Simulation summary

amorphous InGaZnO$_{4}$ quenched at 270 K/ps, Zn atom (neighbours O at 1.90, 2.00 and 2.04 Å; H at 1.66 Å; nearest metal Ga at 2.80 Å; 1.66 Å from the defect) at an O vacancy holding one H (charge -1; as H on metal; the missing O was bonded to 1 In and 3 Zn; nearest metals In at 1.6 Å, In at 1.8 Å, Zn at 2.0 Å, Zn at 3.6 Å and In at 3.9 Å) | LAK on r²SCAN geometries (remark: such values missed their lab check; a learned potential made the glass; metals trap two of the electrons, and in HSE06 such forms are almost never as stable as charge +1; includes a lasting rearrangement of the glass) | ⁶⁷Zn quadrupole coupling constant (C_Q) -21.5 MHz | η$_{Q}$ 0.42